Simulation summary

| formula | symmetry | system | method | result |
|---|---|---|---|---|
| pyrite N₂Pt | - | +1.5% strain applied along the [001] axis | optB86b-vdW | E_strain 4.324 meV per atom; uniaxial stress (tension positive) 9.948 GPa |
| orthorhombic ordered Sn₀.₅Si₀.₅O₂ | Cmmm, No. 65 | -1% strain applied along the [001] axis | rigid-ion Morse (force field) | E_strain 0.982 meV per atom; uniaxial stress (tension positive) -3.149 GPa |
| trigonal AlB₂N₃ | P3m1, No. 156 | uniaxially strained by +1% along [112̄0], zero transverse strain | PBEsol | E_strain 1.213 meV per atom; uniaxial stress (tension positive) 5.372 GPa |
| tetragonal InN₄ScY₂ | P4mm, No. 99 | ε_biax = +2% in the (001) plane, all other strains zero | SCAN | E_strain 12.78 meV per atom; avg. in-plane stress (+ = tension) 7.357 GPa |